{"formula": "Nb2VC3", "sg": "P4/mmm", "xc": "DFT (LDA)", "remark": "doubtful: it includes the strain energy of another functional's geometry", "formation energy [eV/atom]": -0.5}
{"formula": "ordered Mg0.5Hg0.5Te", "sg": "Pmn2_1", "xc": "PET-MAD-S 1.6 (machine-learned potential)", "formation energy [eV/atom]": -0.6}
{"formula": "YCu4Al", "sg": "F-43m", "xc": "DFT (r2SCAN)", "formation energy [eV/atom]": -0.3}
{"formula": "MnIrRhSn", "sg": "Pmmm", "xc": "DFT (r2SCAN)", "remark": "not the ground state", "formation energy [eV/atom]": -0.4}
{"formula": "LuGeS", "sg": "P4/nmm", "xc": "DFT (r2SCAN)", "formation energy [eV/atom]": -1.5}
{"formula": "NaCu2PSe4", "sg": "I-42m", "xc": "vdW-DF-cx", "formation energy [eV/atom]": -0.3}
{"formula": "D019 AlZr3", "xc": "DFT (r2SCAN)", "formation energy [eV/atom]": -0.3}
{"formula": "LiAu2ZnAl", "sg": "P3m1", "xc": "PBEsol+D3(BJ)", "formation energy [eV/atom]": -0.4}